Computed values

* Sc₂Se₃ [No. 12], at 300 K: r2SCAN meta-GGA lattice component of thermal conductivity (κl) 4.3 W/mK, lattice thermal conductivity κl in the absence of isotopic disorder 4.4 W/mK, lattice contribution to the thermal conductivity with 100 nm grains 2.9 W/mK, lattice component of thermal diffusivity 2.7 mm²/s, isochoric volumetric heat capacity 1.62 MJ/(m³ K), specific-heat-weighted anharmonic phonon linewidth in percent of frequency 1.4
* ZnGeAsP [No. 24], p-type transport: r²SCAN + spin-orbit coupling (remark: The undoped crystal's own electrons and holes change the coefficient by 10 μV/K or more up to 10¹⁸ per cm³ at 900 K, and the second set's often at heavier doping and lower temperature too. Those values hang on the gap, and on giving electrons and holes the same relaxation time. r2SCAN usually makes a gap too narrow. HSE06 gives these bands a gap of 1.60 eV) peak τ-scaled power factor σS²/τ at 300 K under the constraint abs(S) ≥ 100 μV K⁻¹ 9.2 ×10¹⁰ W/(m K² s), peak τ-scaled power factor σS²/τ at 600 K under the constraint abs(S) ≥ 100 μV K⁻¹ 36 ×10¹⁰ W/(m K² s)
* Sr₂ZnB₂O₆ [No. 12]: r2SCAN meta-GGA static relative permittivity 11.8
* V₂ScAgO₇ [No. 5]: r2SCAN meta-GGA phonon free energy at 50 K 68 meV/atom, phonon free energy at 100 K 66 meV/atom, phonon free energy at 200 K 54 meV/atom, phonon free energy at 298 K 34 meV/atom, phonon free energy at 600 K -62 meV/atom, phonon free energy at 1000 K -243 meV/atom
* RbLaNb2O7 [Imma], electrons: r²SCAN + spin-orbit coupling peak thermoelectric power factor per relaxation time at 300 K 11 ×10¹⁰ W/(m K² s), peak thermoelectric power factor per relaxation time at 600 K 20 ×10¹⁰ W/(m K² s), peak thermoelectric power factor per relaxation time at 900 K 29 ×10¹⁰ W/(m K² s)
* Sc₂GeO₅ [No. 15]: r2SCAN meta-GGA phonon free energy at 50 K 74 meV/atom, phonon free energy at 100 K 73 meV/atom, phonon free energy at 200 K 66 meV/atom, phonon free energy at 298 K 52 meV/atom, phonon free energy at 600 K -24 meV/atom, phonon free energy at 1000 K -180 meV/atom
* Sr₃LaC₂N₄F₅ [No. 8]: r2SCAN meta-GGA (remark: signs depend on the cell's orientation) ionic contribution to the clamped EO tensor element r31 -4.46 pm/V, ionic contribution to the clamped EO tensor element r42 -1.34 pm/V, ionic contribution to the clamped EO tensor element r62 2.54 pm/V, ionic contribution to the clamped EO tensor element r51 -1.12 pm/V, ionic contribution to the clamped EO tensor element r23 -0.73 pm/V, ionic contribution to the clamped EO tensor element r21 1.73 pm/V
* BiZnSr₂Sb [No. 36]: r²SCAN+rVV10 rms displacement of Sr along the a axis at 298 K 0.110 Å, rms displacement of Sr along the b axis at 298 K 0.125 Å, root-mean-square displacement of strontium along the c axis at 298 K 0.155 Å, rms displacement of Zn along the a axis at 298 K 0.110 Å, rms displacement of Zn along the b axis at 298 K 0.136 Å, root-mean-square displacement of zinc along the c axis at 298 K 0.142 Å